DFT results

- amorphous SiO2 with 4.1 OH per nm², bis(ethylcyclopentadienyl)ruthenium adsorbed on a full inhibitor layer of butyltrihydroxysilane (bound by Si(nBu)(OH)3 + H* → SiC4H11O2* + H2O; 2.8 per nm²), 1.45 nm² cell: ωB97M-V//r²SCAN+rVV10 (remark: not checked against measurements; one patch of a glass that a learned potential made; the slab has a lower form) molecular adsorption energy, E(surface + molecule) − E(surface) − E(molecule) -1.04 eV
- bare Mo(110), bis(dimethylamino)dimethylsilane adsorbed, 1.12 nm² cell: r²SCAN+rVV10 (remark: crowded by its periodic images) molecular adsorption energy, E(surface + molecule) − E(surface) − E(molecule) -1.84 eV
- bare Ru(0001), bis(ethylcyclopentadienyl)ruthenium adsorbed on a full inhibitor layer of hexafluoroacetylacetone (enol) (bound by Hhfac → C5HO2F6* + ½ H2; 2.5 per nm²), 1.57 nm² cell: optB88-vdW//r²SCAN+rVV10 (remark: not checked against measurements) molecular adsorption energy, E(surface + molecule) − E(surface) − E(molecule) -0.92 eV
- amorphous Si3N4 with 4.3×10¹⁴ cm⁻² NH2 and 4.3×10¹⁴ cm⁻² NH, MoCl5 adsorbed on a full inhibitor layer of dichlorodimethylsilane (bound by SiMe2Cl2 + H* → SiC2H6Cl* + HCl; 2.6 per nm²), 1.16 nm² supercell: r²SCAN+rVV10 (remark: not checked against measurements; its electronic state is in doubt; one patch of a glass that a learned potential made; the slab has a lower form) molecular adsorption energy, E(surface + molecule) − E(surface) − E(molecule) -0.61 eV
- clean tungsten (110) surface, MoCl5 adsorbed on a full inhibitor layer of trimethoxy(propyl)silane (bound by Si(nPr)(OMe)3 → SiC5H13O2* + CH2O* + ½ H2; 2.0 per nm²), less one molecule per cell,, 1.48 nm² supercell: optB88-vdW//r²SCAN+rVV10 (remark: not checked against measurements; its electronic state is in doubt; the reference layer relaxed to a lower form) molecular adsorption energy, E(surface + molecule) − E(surface) − E(molecule) -6.22 eV
- amorphous Al2O3 film surface with an areal OH density of 7.2/nm², bis(cyclopentadienyl)ruthenium adsorbed, 1.11 nm² supercell: optB88-vdW//r²SCAN+rVV10 (remark: not checked against measurements; one patch of a glass that a learned potential made; the slab has a lower form) molecular adsorption energy, E(surface + molecule) − E(surface) − E(molecule) -1.02 eV
- clean (100)-oriented TiN surface, H2 adsorbed on a full inhibitor layer of ethanol (bound by EtOH → C2H5O* + ½ H2; 6.7 per nm²), 1.78 nm² supercell: RPBE//r²SCAN+rVV10 (remark: r2SCAN+rVV10 missed its lab check on layers' densities and losses) molecular adsorption energy, E(surface + molecule) − E(surface) − E(molecule) 0.49 eV